MgAg2Sn(1 1 0) slab (Fm-3m) by r2SCAN → surface energy σ 0.45 J/m²
Fe2Co2Al7 (C2/m) by r2SCAN → ratio of the second-largest to the largest principal plasma energy 0.96, solar-weighted absorptance of a planar surface 49 %, visible light transmittance of a film 10 nm thick 24 %, −ε_1/ε_2 at 300 nm 0.00, reflectivity at 300 nm 48 %, reflectance difference between polarizations at 300 nm 2 points
GdPdSi3 (P2/m) by r2SCAN+rVV10 → net spin moment 0.00 μB per atom
V2C (P-3m1) by linear response in r2SCAN → electron-phonon mass enhancement parameter λ 0.18
SrCa4O5 (I4/m), temperature: 300, carriers: electrons, doping: 19 by r2SCAN → P-wave modulus (AMSET input) 211 GPa
MgSn2Bi2 (Cmc21) by r2SCAN+rVV10 → rigidity modulus 11 GPa, Young's modulus 30 GPa
AuAsO4 (C2/c) by r2SCAN → rigidity modulus 16 GPa, Young's modulus 39 GPa
Sc4In2O (I4/mmm) by r2SCAN → net spin moment 0.00 μB per atom
CaBi4O9 (P2/c) by r2SCAN+rVV10 → r2SCAN Boltzmann-transport lattice thermal conductivity κ_l along the best-conducting direction at 300 K 1.95 W/(m K)
Na5VO5 (Pbcm) by r2SCAN, harmonic → lowest zone-center optical phonon frequency from r2SCAN (imaginary modes shown as negative) 47 cm⁻¹, r2SCAN frequency of the highest-lying Γ phonon before the LO-TO correction 897 cm⁻¹, softest cell-doubling zone-boundary phonon in r2SCAN (imaginary frequencies given as negative) 28 cm⁻¹, phonon ω_min (r2SCAN, negative if imaginary, else 0) 0 cm⁻¹, highest frequency in the r²SCAN phonon dispersion 898 cm⁻¹, first moment of the normalized r2SCAN phonon density of states 306 cm⁻¹
Li5TaO5 (C2/m) by G0W0 with spin-orbit coupling → theoretical band gap E_g 6.33 eV
LiDyW2O8 (P2/c) by HSE06 (remark: without LO-TO splitting) → highest-frequency Γ mode without LO–TO splitting 944 cm⁻¹